Task: estimate the r2SCAN result for Ca$_4$Ni$_3$In$_{16}$ in No. 25.
Answer: density 6.74 g/cm³, energy above competing phases 24 meV/atom, cohesive energy 3.00 eV/atom and states at Fermi level 0.36 per eV per atom

Q: What does rev-vdW-DF2 give for ZnAl$_2$ in No. 164?
A: The density is 4.14 g/cm³, the energy above competing phases is 12 meV/atom and the states at Fermi level is 0.35 per eV per atom.

Q: What does r2SCAN give for TlCu$_2$TaS$_4$ in No. 40?
A: The density is 5.65 g/cm³, the energy above competing phases is 0 meV/atom and the cohesive energy is 4.47 eV/atom.

Q: What does r2SCAN give for NaZn$_2$Al$_4$ in No. 65?
A: The density is 3.43 g/cm³, the energy above competing phases is 23 meV/atom, the cohesive energy is 2.64 eV/atom and the states at Fermi level is 0.26 per eV per atom.